DFT results

Calculations on V4NiPd in P2/m with hybrid DFT (HSE06) yield a computed band gap of 0.00 eV.